Formula & System & Method & Remark & Result \\
\hline
pristine Ru(0001) & reaction Ru(cymene)(chd) → C16H21Ru* + H* (by C-H scission; Ru(cymene)(chd) = (1,3-cyclohexadiene)(p-cymene)ruthenium) at a full inhibitor layer of bis(dimethylamino)dimethylsilane (bound by SiMe2(NMe2)2 → SiC6H17N2* + ½ H2; 1.9 per nm²), less one molecule per cell,, 1.57 nm² cell, gas at 10 Pa & transition-state theory on optB88-vdW//r2SCAN+rVV10 & not checked against measurements; a spectator ligand has slipped on or left its metal; assumes that the H is carried off; from a constrained structure, not a true saddle; the top may be a constrained point on the way into the layer; with estimated vibrations & log10 of net reaction events per site per second at 150 °C, disregarding competing reactions -0.5; log10 of net reaction events per site per second at 250 °C, disregarding competing reactions 1.3; log10 of net reaction events per site per second at 350 °C, disregarding competing reactions 0.7 \\
amorphous HfO2 surface with an OH density of 6.7 nm⁻² & reaction Hf(NMe2)4 → HfC8H24N4(H)* (in which the surface's O-H bond parts, with what it took from the surface in brackets; Hf(NMe2)4 = tetrakis(dimethylamido)hafnium) at a full inhibitor layer of butyltrihydroxysilane (bound by Si(nBu)(OH)3 + OH* → SiC4H11O3* + H2O; 4.2 per nm²), 1.19 nm² cell, gas at 10 Pa & transition-state theory on rev-vdW-DF2//r2SCAN+rVV10 & not checked against measurements; from a constrained structure, not a true saddle; one patch of a glass that a learned potential made; the product can fall back, so it assumes a further step that takes 1 s; the reference layer relaxed to a lower form; the top may be a constrained point on the way into the layer; with estimated vibrations & log10 of net reaction events per site per second at 150 °C, disregarding competing reactions -15.3; log10 of net reaction events per site per second at 250 °C, disregarding competing reactions -15.7; log10 of net reaction events per site per second at 350 °C, disregarding competing reactions -16.5 \\
pristine W(110) & reaction Hf(NMe2)4 → C8H23HfN4* + H* (by C-H scission; Hf(NMe2)4 = tetrakis(dimethylamido)hafnium) at a full inhibitor layer of (3-aminopropyl)triethoxysilane (bound by APTES → SiC7H18NO2* + C2H5O*; 1.3 per nm²), 1.48 nm² cell, gas at 10 Pa & transition-state theory on r2SCAN+rVV10 & not checked against measurements; a product has no bond to the surface, and might desorb; assumes that the H is carried off; the reference layer relaxed to a lower form; with estimated vibrations & log10 of net reaction events per site per second at 150 °C, disregarding competing reactions -17.3; log10 of net reaction events per site per second at 250 °C, disregarding competing reactions -15.3; log10 of net reaction events per site per second at 350 °C, disregarding competing reactions -13.9 \\
amorphous SiO2 surface with an OH density of 4.1 nm⁻² & reaction O-H* + CoCp(CO)2 → O-Co(CO)2* + CpH (CoCp(CO)2 = dicarbonyl(cyclopentadienyl)cobalt) at a full inhibitor layer of (dimethylamino)trimethylsilane (bound by SiMe3(NMe2) + H* → SiC3H9* + C2H7N; 2.8 per nm²), less one molecule per cell,, 1.45 nm² cell, gas at 10 Pa & transition-state theory on ωB97M-V//r2SCAN+rVV10 & not checked against measurements; one patch of a glass that a learned potential made; the slab has a lower form; with estimated vibrations & log10 of net reaction events per site per second at 150 °C, disregarding competing reactions -22.6; log10 of net reaction events per site per second at 250 °C, disregarding competing reactions -18.4; log10 of net reaction events per site per second at 350 °C, disregarding competing reactions -15.5 \\
a-Ta2O5, 4.7 OH·nm⁻², with O-Ru(C5H5)(CO)2* from CpRu(CO)2Et (O-H* + RuCpEt(CO)2 → O-Ru(C5H5)(CO)2* + C2H6) & reaction Ru(C5H5)(CO)2* + H2 → RuH(C5H5)(CO)2* + H* (with that H on an atom that held the fragment, and then RuC7H6O2 leaves to the gas), 1.27 nm² cell, gas at 10 Pa & transition-state theory on optB88-vdW//r2SCAN+rVV10 & not checked against measurements; an upper limit; one patch of a glass that a learned potential made; the slab has a lower form & log10 of net reaction events per site per second at 150 °C, disregarding competing reactions -11.2; log10 of net reaction events per site per second at 250 °C, disregarding competing reactions -8.4; log10 of net reaction events per site per second at 350 °C, disregarding competing reactions -6.4; log10 of net reaction events per site per second at 450 °C, disregarding competing reactions -5.0 \\
TiN(100) (clean surface) & reaction Ru(EtCp)2 → C14H17Ru* + H* (by C-H scission, on the surface's metal atoms; Ru(EtCp)2 = bis(ethylcyclopentadienyl)ruthenium) at a full inhibitor layer of p-toluidine (bound by toluidine → C7H8N* + ½ H2; 5.6 per nm²), less one molecule per cell,, 1.78 nm² cell, gas at 10 Pa & transition-state theory on optB88-vdW//r2SCAN+rVV10 & not checked against measurements; from a constrained structure, not a true saddle; the final products' energy is unknown; with estimated vibrations & log10 of net reaction events per site per second at 150 °C, disregarding competing reactions -40.2; log10 of net reaction events per site per second at 250 °C, disregarding competing reactions -32.7; log10 of net reaction events per site per second at 350 °C, disregarding competing reactions -27.6 \\
amorphous Al2O3 bearing 7.2 fluorine atoms per square nanometer & reaction Ru(tmm)(CO)3 → Ru(tmm)(CO)2* + CO (Ru(tmm)(CO)3 = tricarbonyl(trimethylenemethane)ruthenium) at a full inhibitor layer of aniline (bound by aniline → aniline*; 0.9 per nm²), 1.11 nm² cell, gas at 10 Pa & transition-state theory on HSE06-D3(BJ)//r2SCAN+rVV10 & not checked against measurements; an unconfirmed saddle; one patch of a glass that a learned potential made; the slab has a lower form; with estimated vibrations & log10 of net reaction events per site per second at 150 °C, disregarding competing reactions -15.2; log10 of net reaction events per site per second at 250 °C, disregarding competing reactions -12.5; log10 of net reaction events per site per second at 350 °C, disregarding competing reactions -10.6 \\
pristine Cu(111) & reaction [C4H9S]* + Si(OH)(OtBu)3 → OH* + [C4H9S]Si(OtBu)3 (Si(OH)(OtBu)3 = tris(tert-butoxy)(hydroxy)silane) at a full inhibitor layer of butanethiol (bound by BuSH → C4H9S* + ½ H2; 6.1 per nm²), less one molecule per cell,, 1.48 nm² cell, gas at 10 Pa & transition-state theory on optB88-vdW//r2SCAN+rVV10 & not checked against measurements; a surface atom is drawn up, over an unknown barrier; an inhibitor lifts off the surface, over an unknown barrier; from a constrained structure, not a true saddle; the final products' energy is unknown; with estimated vibrations & log10 of net reaction events per site per second at 150 °C, disregarding competing reactions -31.6; log10 of net reaction events per site per second at 250 °C, disregarding competing reactions -25.9; log10 of net reaction events per site per second at 350 °C, disregarding competing reactions -22.0 \\
pristine Mo(110) & reaction Mo(CO)6 → Mo(CO)5* + CO* at a full inhibitor layer of HCOOH (bound by HCOOH → CHO2* + ½ H2; 7.2 per nm²), less one molecule per cell,, 1.54 nm² cell, gas at 10 Pa & transition-state theory on optB88-vdW//r2SCAN+rVV10 & not checked against measurements; from a constrained structure, not a true saddle; the inhibitors move aside, over an unknown barrier; the top may be a constrained point on the way into the layer; with estimated vibrations & log10 of net reaction events per site per second at 150 °C, disregarding competing reactions -15.3; log10 of net reaction events per site per second at 250 °C, disregarding competing reactions -13.1; log10 of net reaction events per site per second at 350 °C, disregarding competing reactions -11.6 \\
OH-terminated a-MoO3 (4.1 OH/nm²) as a model for molybdenum native oxide & reaction [C6H5N]H* + Ru(EtCp)2 → [C6H5N]Ru(EtCp)* + EtCpH (Ru(EtCp)2 = bis(ethylcyclopentadienyl)ruthenium) at a full inhibitor layer of aniline (bound by aniline + OH* → C6H6N* + H2O; 2.7 per nm²), less one molecule per cell,, 1.46 nm² cell, gas at 10 Pa & transition-state theory on r2SCAN+rVV10 & not checked against measurements; one patch of a glass that a learned potential made; other bonds change too; with estimated vibrations & log10 of net reaction events per site per second at 150 °C, disregarding competing reactions -17.7; log10 of net reaction events per site per second at 250 °C, disregarding competing reactions -14.6; log10 of net reaction events per site per second at 350 °C, disregarding competing reactions -12.5 \\
bare cubic TaN(100), distorted & reaction Ta(NMe2)5 → Ta(NMe2)4* + NMe2* (Ta(NMe2)5 = pentakis(dimethylamido)tantalum), 1.54 nm² cell, gas at 10 Pa & transition-state theory on rev-vdW-DF2//r2SCAN+rVV10 & this method missed its lab check on sticking probabilities; a higher saddle may lie on the way; a structure isn't fully relaxed; its electronic state is in doubt; the adsorbed molecule has a nearly broken bond; the ideal slab's distortion is peculiar to this cell; the saddle covers only part of the step; the saddle may be that of another motion & log10 of net reaction events per site per second at 150 °C, disregarding competing reactions 4.1; log10 of net reaction events per site per second at 250 °C, disregarding competing reactions 4.1; log10 of net reaction events per site per second at 350 °C, disregarding competing reactions 4.0; log10 of net reaction events per site per second at 450 °C, disregarding competing reactions 4.0 \\
NiAl(110) (clean surface) & reaction MoO2Cl2 → MoOCl2* + O* at a full inhibitor layer of aniline (bound by aniline → C6H6N* + ½ H2; 4.3 per nm²), 0.92 nm² cell, gas at 10 Pa & transition-state theory on optB88-vdW//r2SCAN+rVV10 & not checked against measurements; from a constrained structure, not a true saddle; the inhibitors move aside, over an unknown barrier; the top may be a constrained point on the way into the layer; with estimated vibrations & log10 of net reaction events per site per second at 250 °C, disregarding competing reactions -10.2; log10 of net reaction events per site per second at 400 °C, disregarding competing reactions -8.0; log10 of net reaction events per site per second at 550 °C, disregarding competing reactions -7.2 \\
OH-covered wurtzite CoO(0001) (5.7 bridging OH/nm²) as a model for the native oxide on Co & reaction [C6H5N]H* + MoO2Cl2 → [C6H5N]MoOCl2(OH)* at a full inhibitor layer of aniline (bound by aniline + OH* → C6H6N* + H2O; 3.6 per nm²), 1.40 nm² cell, gas at 10 Pa & transition-state theory on r2SCAN+rVV10 & not checked against measurements; an unconfirmed saddle; its electronic state is in doubt; other bonds change too; the product can fall back, so it assumes a further step that takes 1 s; with estimated vibrations & log10 of net reaction events per site per second at 250 °C, disregarding competing reactions -5.8; log10 of net reaction events per site per second at 400 °C, disregarding competing reactions -3.8; log10 of net reaction events per site per second at 550 °C, disregarding competing reactions -4.9 \\
hydroxylated wurtzite ZnO(0001), with 5.6 bridging OH per nm² & reaction HfCl4 → HfCl3* + Cl* at a full inhibitor layer of butanethiol (bound by BuSH + OH* → C4H9S* + H2O; 5.5 per nm²), less one molecule per cell,, 1.44 nm² cell, gas at 10 Pa & transition-state theory on optB88-vdW//r2SCAN+rVV10 & not checked against measurements; from a constrained structure, not a true saddle; in the adsorbed product the ligand only bridges to the surface; other bonds change too; the polar slab has an unscreened field; the top may be a constrained point on the way into the layer; the top of the way in, as none of the reaction's own was located; with estimated vibrations & log10 of net reaction events per site per second at 150 °C, disregarding competing reactions -7.0; log10 of net reaction events per site per second at 250 °C, disregarding competing reactions -5.9; log10 of net reaction events per site per second at 350 °C, disregarding competing reactions -5.1 \\
AlN(0001) with 0.75 ML NH2 and 0.25 ML NH3 on the surface Al atoms, after the reaction N-H* + MoO2Br2 → N-MoO2Br* + HBr & reaction MoO2Br* + H2 → MoHO2* + HBr, 1.00 nm² cell, gas at 10 Pa & transition-state theory on ωB97M-V//r2SCAN+rVV10 & not checked against measurements; an unconfirmed saddle; the adsorbed by-product has given its proton to another atom; the polar slab has an unscreened field; the precursor's own reaction is doubtful; with estimated vibrations & log10 of net reaction events per site per second at 150 °C, disregarding competing reactions -15.8; log10 of net reaction events per site per second at 250 °C, disregarding competing reactions -12.1; log10 of net reaction events per site per second at 350 °C, disregarding competing reactions -9.5; log10 of net reaction events per site per second at 450 °C, disregarding competing reactions -7.6 \\
hydroxylated m-ZrO2(-111) with 4.5 × 10¹⁴ bridging OH/cm² & reaction O-H* + Ru(cymene)(chd) → O-Ru(chd)(cymene·H)* (Ru(cymene)(chd) = (1,3-cyclohexadiene)(p-cymene)ruthenium), 1.33 nm² cell, gas at 10 Pa & transition-state theory on ωB97M-V//r2SCAN+rVV10 & r2SCAN+rVV10 missed its lab check on sticking probabilities; a lower path may exist; the product can fall back, so it assumes a further step that takes 1 s; with estimated vibrations & log10 of net reaction events per site per second at 150 °C, disregarding competing reactions -18.0; log10 of net reaction events per site per second at 250 °C, disregarding competing reactions -17.2; log10 of net reaction events per site per second at 350 °C, disregarding competing reactions -16.9; log10 of net reaction events per site per second at 450 °C, disregarding competing reactions -16.6 \\
Si0.5Ge0.5(100) with OH on the Si end and H on the Ge end of each dimer, placed on alternate sides of the row & reaction Ge-H* + MoOCl4 → Ge-Cl* + MoHOCl3, 1.22 nm² cell, gas at 10 Pa & transition-state theory on HSE06-D3(BJ)//r2SCAN+rVV10 & r2SCAN+rVV10 missed its lab check on sticking probabilities; an electron probably moves on adsorption; its electronic state is in doubt; one random arrangement of the alloy; with estimated vibrations & log10 of net reaction events per site per second at 150 °C, disregarding competing reactions -0.7; log10 of net reaction events per site per second at 250 °C, disregarding competing reactions 1.7; log10 of net reaction events per site per second at 350 °C, disregarding competing reactions 3.3; log10 of net reaction events per site per second at 450 °C, disregarding competing reactions 3.9 \\
amorphous Si3N4 with 4.3 NH2 and 4.3 NH per nm², carrying the product of Ru(PhEt)(Et-chd) → Ru(PhEt)* + Et-chd & reaction Ru(PhEt)* + H2 → Ru(PhEt)(H2) (which leaves the surface, with the co-reactant's H-H bond parted), 1.16 nm² cell, gas at 10 Pa & transition-state theory on r2SCAN+rVV10 & not checked against measurements; a higher saddle may lie on the way; a lower path may exist; a spin crossing wasn't calculated; a structure isn't fully relaxed; an upper limit; includes a rearrangement of the surface; its edge-sharing tetrahedra may be unusually reactive; its electronic state is in doubt; one patch of a glass that a learned potential made; the final products' energy is unknown; the precursor's own reaction is doubtful; the reference surface relaxed to a lower form; the slab has a lower form; the surface rearranged as it relaxed & log10 of net reaction events per site per second at 150 °C, disregarding competing reactions -1.5; log10 of net reaction events per site per second at 250 °C, disregarding competing reactions -0.6; log10 of net reaction events per site per second at 350 °C, disregarding competing reactions 0.1; log10 of net reaction events per site per second at 450 °C, disregarding competing reactions 0.5 \\
TiC(100) (clean surface) & reaction [C4H9S]* + Ru(tmm)(CO)3 → [C4H9S]Ru(tmm)(CO)2* + CO (Ru(tmm)(CO)3 = tricarbonyl(trimethylenemethane)ruthenium) at a full inhibitor layer of butanethiol (bound by BuSH → C4H9S* + H*; 2.5 per nm²), 1.21 nm² cell, gas at 10 Pa & transition-state theory on r2SCAN+rVV10 & not checked against measurements; a spectator ligand has slipped on or left its metal; from a constrained structure, not a true saddle; with estimated vibrations & log10 of net reaction events per site per second at 150 °C, disregarding competing reactions -17.7; log10 of net reaction events per site per second at 250 °C, disregarding competing reactions -14.9; log10 of net reaction events per site per second at 350 °C, disregarding competing reactions -13.0 \\
Si(100)-2×1:H, with a single H on every dimer atom & reaction Si-H* + Mo(NtBu)2(NMe2)2 → Si-NMe2* + MoH(NtBu)2(NMe2) (Mo(NtBu)2(NMe2)2 = bis(tert-butylimido)bis(dimethylamido)molybdenum), 2.36 nm² cell, gas at 10 Pa & transition-state theory on rev-vdW-DF2//r2SCAN+rVV10 & this method missed its lab check on sticking probabilities; a lower path may exist; with estimated vibrations & log10 of net reaction events per site per second at 150 °C, disregarding competing reactions -6.3; log10 of net reaction events per site per second at 250 °C, disregarding competing reactions -5.6; log10 of net reaction events per site per second at 350 °C, disregarding competing reactions -5.0; log10 of net reaction events per site per second at 450 °C, disregarding competing reactions -4.6 \\
hydroxylated rutile SnO2(110), with 4.7 terminal OH and 4.7 bridging OH per nm² & reaction O-H* + Ru(EtCp)2 → O-Ru(EtCp)* + EtCpH (Ru(EtCp)2 = bis(ethylcyclopentadienyl)ruthenium), 1.29 nm² cell, gas at 10 Pa & transition-state theory on rev-vdW-DF2//r2SCAN+rVV10 & this method missed its lab check on sticking probabilities; an electron probably moves on adsorption; sensitive to the slab's thickness & log10 of net reaction events per site per second at 150 °C, disregarding competing reactions -14.1; log10 of net reaction events per site per second at 250 °C, disregarding competing reactions -11.5; log10 of net reaction events per site per second at 350 °C, disregarding competing reactions -9.6; log10 of net reaction events per site per second at 450 °C, disregarding competing reactions -8.2 \\
amorphous-like RuO2 layer on Ru(0001) with 3.8 surface OH per nm² (modelling Ru's native oxide) & reaction RuCpEt(CO)2 → Ru(C5H5)(CO)2* + Et* (RuCpEt(CO)2 = dicarbonyl(cyclopentadienyl)(ethyl)ruthenium), 1.57 nm² cell, gas at 10 Pa & transition-state theory on optB88-vdW//r2SCAN+rVV10 & r2SCAN+rVV10 missed its lab check on sticking probabilities; its electronic state is in doubt; one patch of a glass that a learned potential made; the product can fall back, so it assumes a further step that takes 1 s; with estimated vibrations & log10 of net reaction events per site per second at 150 °C, disregarding competing reactions -11.6; log10 of net reaction events per site per second at 250 °C, disregarding competing reactions -12.2; log10 of net reaction events per site per second at 350 °C, disregarding competing reactions -12.6; log10 of net reaction events per site per second at 450 °C, disregarding competing reactions -12.9 \\
amorphous TiO2 with adsorbed O-Mo(PhEt)(PhEt·H)* (OH density 4.1 per nm²) from the addition of bis(ethylbenzene)molybdenum to O-H* with no gas-phase byproduct & reaction Mo(PhEt)(PhEt·H)* + H2 → MoH(PhEt)(PhEt·H)* + H* (with that H on an atom that held the fragment), 1.46 nm² cell, gas at 10 Pa & transition-state theory on HSE06-D3(BJ)//r2SCAN+rVV10 & not checked against measurements; a by-product's leaving isn't counted; a lower path may exist; a product has no bond to the surface, and might desorb; one patch of a glass that a learned potential made; other bonds change too; the precursor's own reaction is doubtful; the product can fall back, so it assumes a further step that takes 1 s; with estimated vibrations & log10 of net reaction events per site per second at 150 °C, disregarding competing reactions -11.0; log10 of net reaction events per site per second at 250 °C, disregarding competing reactions -9.4; log10 of net reaction events per site per second at 350 °C, disregarding competing reactions -9.6; log10 of net reaction events per site per second at 450 °C, disregarding competing reactions -9.7 \\